BCdCl2CsO3Zn (space group R3), 0.5 GPa by HSE06 hybrid DFT => V/N 24.8 Å3/atom